Computed values

Q: What does transition-state theory on HSE06-D3(BJ)//r2SCAN+rVV10 give for tetrakis(dimethylamido)hafnium adsorbed on a full inhibitor layer of butanoic acid (bound by nPrCOOH + OH* → C4H7O2* + H2O; 3.4 per nm²) on amorphous SiO2 with 4.1 OH per nm² (1.45 nm² cell, gas at 10 Pa) (remark: not checked against measurements; one patch of a glass that a learned potential made; the slab has a lower form; with estimated vibrations)?
A: The log10 of the equilibrium fractional coverage by the intact molecule, ignoring reactions (250 °C) is -8.0.

Task: estimate the transition-state theory on optB88-vdW//r2SCAN+rVV10 result for MoO2Cl2 adsorbed on a full inhibitor layer of butanal (bound by butanal → C4H7O* + ½ H2; 3.8 per nm²), less one molecule per cell, on bare Ru(0001) (1.57 nm² cell, gas at 10 Pa) (remark: not checked against measurements; with estimated vibrations).
Answer: log10 of the equilibrium fractional coverage by the intact molecule, ignoring reactions (400 °C) 0.0

Task: estimate the transition-state theory on r2SCAN+rVV10 result for AlCl3 adsorbed on W(110) (clean surface) (supercell area 1.13 nm², p_gas = 10 Pa).
Answer: log10 of the equilibrium fractional coverage by the intact molecule, ignoring reactions (250 °C) 0.0

Task: estimate the transition-state theory on r2SCAN+rVV10 result for MoCl5 adsorbed on a full inhibitor layer of trichloro(propyl)silane (bound by Si(nPr)Cl3 + H* → SiC3H7Cl2* + HCl; 2.6 per nm²), less one molecule per cell, on a-Si₃N₄ surface bearing 4.3 NH₂ groups and 4.3 NH groups per nm² (supercell area 1.16 nm², p_gas = 10 Pa) (remark: not checked against measurements; one patch of a glass that a learned potential made; the slab has a lower form; with estimated vibrations).
Answer: log10 of the equilibrium fractional coverage by the intact molecule, ignoring reactions (400 °C) -9.7

Task: estimate the transition-state theory on rev-vdW-DF2//r2SCAN+rVV10 result for MoOCl4 adsorbed on a full inhibitor layer of acetic acid (bound by AcOH → C2H3O* + O* + ½ H2; 3.9 per nm²) on bare Mo(110) (1.54 nm² cell, gas at 10 Pa) (remark: not checked against measurements; with estimated vibrations).
Answer: log10 of the equilibrium fractional coverage by the intact molecule, ignoring reactions (400 °C) -2.5

Task: estimate the transition-state theory on ωB97M-V//r2SCAN+rVV10 result for tricarbonyl(trimethylenemethane)ruthenium adsorbed on a full inhibitor layer of (dimethylamino)trimethylsilane (bound by SiMe3(NMe2) + H* → SiC3H9* + C2H7N; 2.7 per nm²) on amorphous Al₂O₃ with 7.2 OH/nm² (supercell area 1.11 nm², p_gas = 10 Pa) (remark: not checked against measurements; one patch of a glass that a learned potential made; the slab has a lower form; with estimated vibrations).
Answer: log10 of the equilibrium fractional coverage by the intact molecule, ignoring reactions (250 °C) -7.6

Q: What does transition-state theory on optB88-vdW//r2SCAN+rVV10 give for tetrakis(tert-butoxo)hafnium adsorbed on a full inhibitor layer of bis(dimethylamino)dimethylsilane (bound by SiMe2(NMe2)2 + H* → SiC4H12N* + C2H7N; 1.7 per nm²) on amorphous HfO₂ with 6.7 OH/nm² (supercell area 1.19 nm², p_gas = 10 Pa) (remark: not checked against measurements; crowded by its periodic images; one patch of a glass that a learned potential made; with estimated vibrations)?
A: The log10 of the equilibrium fractional coverage by the intact molecule, ignoring reactions (250 °C) is -2.9.